First-principles data

According to HSE06 ΔSCF on r2SCAN geometries, S on C's site next to vanadium (V, which isn't a vacancy) on Si's site in 4H-SiC (P63mc) (4H polytype, charge +3, on the C site with 4 Si at 1.89 Å and the Si site with 4 C at 1.88 to 1.89 Å, atom: V with 4 C at 1.90 to 2.19 Å, 1 S at 2.47 Å and 3 Si at 2.58 to 2.59 Å, part of the defect) (remark: such values missed their lab check, which had only other elements) has a core-level V 2p binding-energy shift relative to vanadium (V, not a vacancy) on Si's site at charge +1 of 0.75 eV.